Compound; Symmetry; Case; Method; Remark; Result
Si–O bond cleavage in Si(OH)₂F-OSi(OH)₃ (a cluster model of SiO₂) by H₂F₃⁻ in aqueous solution; -; with 3 extra explicit water molecules and 1 M etchant, via an associative route; LC-ωPBE-D3(BJ)/SMD//B3LYP-D4; this method missed its lab check; "effective activation Gibbs energy at 25 °C (maximum rise above the lowest preceding minimum, reactants included) 33.7 kJ mol⁻¹; log10 of the pseudo-first-order Eyring rate constant per bond in s⁻¹ at 25 °C and 1 mol/L etchant 6.9"
an O vacancy in amorphous InGaZnO4 of low density (5.24 g/cm³); -; 168-atom sample no. 8; HISS; "a learned potential made the glass; not checked against measurements; corrected for the glass's own relaxation"; (+2/0) charge transition level below the conduction band minimum, between the most stable site of each charge state 0.20 eV
the gas-phase reaction Ti(NMe2)4 + H2S → Ti(NMe2)3(SH) + HNMe2; -; -; PBE0-D3(BJ); -; "magnitude of the imaginary vibrational frequency at the first-order saddle point 780 1/cm; length of the S-H bond being cleaved at the first-order saddle point 1.600 Å; length of the Ti-N bond being cleaved at the first-order saddle point 2.036 Å; N···H separation in the TS structure for the nascent bond 1.346 Å; Ti···S separation in the TS structure for the nascent bond 3.824 Å"
borophosphosilicate glass (Si₂₈B₆P₄O₇₅, B:P:Si = 3:2:14); -; reaction B-O + HF → B-F + H-O of one molecule with one B-O bond, transition-state structure at a typical bond of length 1.36 Å, where the B under attack has 3 O neighbors and the departing O has 1 B and 1 Si, at 127° to the bond; r²SCAN+rVV10; "the glass is a bond-switching model; the attacked bond doesn't fully break"; "imaginary frequency (rest of the glass fixed) 980 1/cm; B···O separation of the attacked centre and the leaving atom 1.50 Å; B–F distance (attacked atom to the molecule's F) 1.68 Å; F–H distance (F from the molecule, H the transferred atom) 1.18 Å; O(leaving)–H(transferred) distance 1.22 Å"
LuAl₃; Pm-3m, cubic; Lu vacancy; r2SCAN; "this method missed its lab check on diffusion in compounds; a lower path may exist"; "migration energy ΔE_m 4.04 eV; diffusion activation energy Q, E_f + E_m, stoichiometric composition at 300 °C 5.35 eV"
beta-SiC; -; H incorporated on the C sublattice, q = +1, H relaxed into a vacancy–H_i-like complex, phonon–electron scattering omitted, n_def = 1 × 10^20 cm^-3; PBEsol (partly with r²SCAN force constants) + T-matrix and Boltzmann transport; "the same calculation in r2SCAN missed its lab check on dopants that give free carriers; may not be converged in the phonon mesh; from a small supercell, whose images affect the defect strongly"; lattice thermal conductivity at 300 K with defect scattering from the mass difference only 456 W/(m K)
aqueous conversion of [Ta(C2H6O7P2)(OH)3(H2O)] (octahedral, singlet, ligand bound by 2 phosphoryl O, protonated at alcohol O and phosphoryl O ×2) to [Ta(C2H6O7P2)(OH)3(H2O)2] (octahedral, singlet, ligand bound by 1 phosphoryl O, protonated at alcohol O and phosphoryl O ×2); -; "balanced by liquid water; ligand, in any protonation state: 1-hydroxyethane-1,1-diphosphonate"; LC-ωPBE-D3(BJ)/SMD//B3LYP-D4 with no outer waters; not checked against measurements; standard ΔG at 25 °C 28.5 kJ mol⁻¹
intermediate in the aqueous cleavage of the Si-O bond of Si((CH2)3NH2)(OH)2-OSiH3 (a cluster model of a low-k film or a silane's monolayer) by OH⁻; -; "3 further explicit waters, etchant at 1 mol/L, associative path; at this point: adduct"; B3LYP-D4/C-PCM; -; length of the Si–O bond to the leaving group 1.788 Å
gaseous ZrEtCl; -; name: chloro(ethyl)zirconium; B2GP-PLYP-D3(BJ)//ωB97X-D3(BJ); "not checked against measurements; a ground state's spin is unsure"; "vertical ionization energy 6.45 eV; adiabatic ionization energy 6.29 eV"
CoSn-type PbRh; -; r²SCAN geometry; HSE06 + Boltzmann transport with a constant relaxation time; "the same calculation in r2SCAN missed its lab check on Hall coefficients for a constant mean free path; so anisotropic that a polycrystal's value can lie far from the mean"; "ordinary R_H at 295 K (H ∥ a, low-field limit, negative if electron-like) 3.18 ×10⁻¹⁰ m³/C; ordinary weak-field Hall coefficient at 295 K with the field along the c axis (negative for electron-like carriers) -10.1 ×10⁻¹⁰ m³/C; direction-averaged ordinary low-field Hall coefficient R_H at 295 K (negative for electrons) -1.23 ×10⁻¹⁰ m³/C"
In₂Li₃; R-3m, rhombohedral; r²SCAN geometry; PBEsol + Boltzmann transport with a constant mean free path; not checked against measurements; "transverse Lorentz-force magnetoresistance Δρ/ρ (mean over three axes, B × MFP = 100 T nm) 0.84 %; transverse Lorentz-force magnetoresistance Δρ/ρ (mean over three axes, B × MFP = 1000 T nm) 22 %; relative resistivity change from orbital motion in a longitudinal magnetic field, averaged over three axes at Bℓ = 100 T nm 0.39 %; relative resistivity change from orbital motion in a longitudinal magnetic field, averaged over three axes at Bℓ = 1000 T nm 16 %"
Al₂Cu; I4/mcm, tetragonal; Bᵢ diffusion; RPBE on rescaled r²SCAN geometries; not checked against measurements; "migration barrier for 3D diffusion without ZPE correction 1.48 eV; 3D diffusion barrier with r2SCAN zero-point correction 1.46 eV"
the reaction PO* → O* + P* on Ni-terminated δ-Ni2Si(100) (axes b < a < c); -; -; r²SCAN+rVV10//rev-vdW-DF2; the same calculation in rev-vdW-DF2 missed its lab check; intrinsic activation energy of the surface step, from the adsorbed reactant 0.08 eV
dissociative ionization of gaseous Rh(N₂) by electron impact yielding Rh⁺ + N₂ + 2 e⁻; -; -; ωB97M-V//ωB97X-D3(BJ); "not checked against measurements; an atom's spin-orbit lowering may be too small"; 0 K thermochemical limit for the reaction 8.07 eV
surface step RuH₂(PF₃)₄(ads) → RuH₂(PF₃)₃(ads) + PF₃(ads) on CsCl-structured RuSi(110) with mixed Ru/Si termination; -; -; optB88-vdW//rev-vdW-DF2; the same calculation in rev-vdW-DF2 missed its lab check; "intrinsic activation energy of the surface step, from the adsorbed reactant 0.16 eV; transition-state energy relative to the gas-phase reactant -0.81 eV"
diffusion of the Ni vacancy along the coincidence interface of NiAl(110) with Ru(0001); -; matched at 8:15 surface cells, rotated by 30°, Ru strained by -0.2% and -2.2%; RPBE; "the same calculation in r2SCAN missed its lab check; an idealized interface; may depend on the cell's width"; "migration barrier along [1-10] 1.47 eV; minimum migration barrier over directions, relative to the bulk value -0.91 eV; migration barrier in the easiest direction minus the bulk's, plus the segregation energy -1.26 eV"
indium zinc oxide (amorphous, 5 In per 1 Zn); -; "In atom (bonded to 5 O; to 4 O without the defect; 2.43 Å from the defect) at interstitial H (charge -1; as a hydroxyl; nearest metals In at 2.4 Å, In at 2.6 Å, In at 2.6 Å, In at 2.9 Å and In at 3.0 Å)"; LAK on r²SCAN geometries; "such values missed their lab check, which had only other elements; a learned potential made the glass; it may ionize in a larger cell; metals trap two of the electrons, and in HSE06 such forms are almost never as stable as charge +1; includes a lasting rearrangement of the glass"; nuclear quadrupole interaction constant C_Q(¹¹⁵In) -240 MHz
gas-phase electron-impact dissociative ionization BeI + e⁻ → I⁺ + Be + 2e⁻; -; -; B2GP-PLYP-D3(BJ)//ωB97X-D3(BJ); not checked against measurements; 0 K thermochemical limit for the reaction 12.65 eV
gas-phase ion-pair formation e⁻ + Mo(NtBu)H2 → MoH2⁻ + NtBu⁺ (rearranged) + e⁻; -; -; PBE0-D3(BJ)//ωB97X-D3(BJ); not checked against measurements; 0 K thermochemical limit for the reaction 9.20 eV
amorphous SiOCN with 11 at.% H (Si₄₀O₄₀N₁₈C₁₀H₁₄ model); -; one Ar atom, at the bottleneck window of one cell, a ring made up of 8 Si, 1 C, 2 N and 5 O, centered 2.12 Å from the nearest atom of the guest-free glass, shortest contact r(Ar···H) = 2.34 Å; PBE0-D3(BJ) on r²SCAN+rVV10 geometries; "not checked against measurements; the glass is a bond-switching model"; "activation energy of permeability (peak of the lowest-barrier path across the glass, gas-phase reference) 0.51 eV; percolation barrier for diffusion through the glass, measured from the deepest site 0.73 eV"
gas-phase abstraction Ni(tmeda)Cl2 + CH3 → Ni(tmeda)Cl + CH3Cl; -; tmeda: tetramethylethylenediamine; ωB97X-D3(BJ); -; "reacting Ni-Cl bond length in reactant 1 2.21 Å; Mayer bond order (MBO) of the reactive Ni–Cl bond in the first reactant 0.83; net charge on the Ni atom in reactant 1 by Hirshfeld partitioning 0.28 e"
gas-phase ion-pair formation e⁻ + Ta(O)Me3 → Ta(O)Me2⁺ + CH3⁻ + e⁻; -; -; CCSD(T)//ωB97X-D3(BJ); not checked against measurements; 0 K thermochemical limit for the reaction 10.69 eV
hydroxylated β-Ga2O3(010), with 5.8 terminal OH and 5.8 bridging OH per nm²; -; "reaction O-H* + O-GaEt2* → (O)2GaEt* + C2H6 (later ligand exchange; following O-H* + GaEt3 → O-GaEt2* + C2H6; the grafted Ga is bonded to one O and one OH of the surface), 1.37 nm² cell"; ωB97M-V//r²SCAN+rVV10; r2SCAN+rVV10 missed its lab check on barriers; "activation barrier 0.84 eV; activation energy of the reverse reaction starting from the adsorbed products 1.44 eV"
gas-phase dissociative ionization e⁻ + Si(NMe2)3(OEt) → Si(NMe2)3⁺ + OEt + 2 e⁻; -; -; B2GP-PLYP-D3(BJ)//ωB97X-D3(BJ); "not checked against measurements; a structure keeps a stray imaginary mode"; 0 K thermochemical limit for the reaction 9.98 eV
beta-Si3N4; P63/m; C on Si's site next to a vacancy of N, charge -2, spin 1/2, on the N site with 3 Si at a mean 1.74 Å, about C1 symmetry, nucleus: N with 1 C at 1.45 Å and 2 Si at 1.72 to 1.75 Å, 1.45 Å from the atom with the most spin; r²SCAN on HSE06 geometries; in a test radical the isotropic part was over 25% off the all-electron value; "¹⁴N isotropic hyperfine coupling constant 3.76 MHz; ¹⁴N dipolar HFCC A_dip (A∥ = A_iso + 2A_dip) 1.33 MHz"
formation of dmap* and SiH₃* from SiH₃OCH(CH₂N(CH₃)₂)(CH₃)* on the NiSi(111) surface terminated by Ni and Si; -; dmap: 1-dimethylamino-2-propoxide; harmonic transition-state theory on RPBE//rev-vdW-DF2; "the path may rise further; it probably has a faster way to split; only an estimate, as no saddle converged"; "log10 of the reverse rate constant in s⁻¹ at 300 °C, per site at unit coverages -6.7; log10 of the probability of reaction per surface impingement from the gas at 300 °C -17.8"
bare (001) surface of monoclinic HfO₂; -; "etch step *Hf + *OH + HF(g) → *Hf-F + H2O(g) (HF turning OH into H2O; once the site has reacted with 1 HF), 1.06 nm² supercell"; RPBE//r²SCAN+rVV10; "not checked against measurements; a better way to the gas may need less; a lower path may exist; the surface is metastable, as it has a lower form"; effective barrier including desorption, defined as the largest rise from any state to a later state 1.05 eV
lone W ad-atom on Cu(111); -; -; r²SCAN+rVV10; -; "d_min(adatom–Cu) at the saddle point of the lowest-energy hopping path 2.46 Å; height above the topmost atom of the clean surface at the saddle point of the lowest-barrier hop 1.95 Å; Bader charge at the saddle point for the most favorable hop 0.27 e; absolute Hirshfeld spin moment of the adatom at the saddle point of the easiest hop 3.76 Bohr magnetons"
layered hexagonal (held flat) GaN with B on 8.33% of the cation sites; -; clamped to the wurtzite phase's (0001) plane at +2% biaxial strain, one quasi-random Ga44B4N48 cell; PBEsol; not checked against measurements; film energy relative to the wurtzite-type film 402.9 meV per formula unit
a-SiO₂ slab with 4.1 surface OH per nm²; -; dicarbonyl(cyclopentadienyl)cobalt adsorbed, lateral cell area 1.45 nm², under 10 Pa of gas; transition-state theory on rev-vdW-DF2//r²SCAN+rVV10; "not checked against measurements; one patch of a glass that a learned potential made; the slab has a lower form"; lg θ_eq for molecular adsorption at 250 °C, with no reactions considered -6.5
Sn-O bond breaking by H₂O₂(aq), without O-O scission, in SnO₂ modeled as a Sn(OH)₃-OSn(OH)₃ cluster; -; with 3 extra explicit water molecules and 1 M etchant, route where the new group first attaches to the metal; ωB97M-V/SMD//B3LYP-D4; "this method missed its lab check; the change with temperature is unreliable; the metal has fewer neighbors than in many solids, so may react far more easily than its film; the metal may hold too few waters; ωB97M-V's barriers on metals are below measured ones; forms with a further bridge, which can be much lower, were left out"; "effective activation Gibbs energy at 80 °C (maximum rise above the lowest preceding minimum, reactants included) 49.4 kJ mol⁻¹; log10 of the pseudo-first-order Eyring rate constant per bond in s⁻¹ at 80 °C and 1 mol/L etchant 5.6"
gaseous NbF4Cl; -; name: chlorotetrafluoroniobium; ωB97X-D3(BJ); -; "ZPE correction 0.290 eV; smallest harmonic wavenumber 74 1/cm; highest harmonic vibrational frequency 741 1/cm"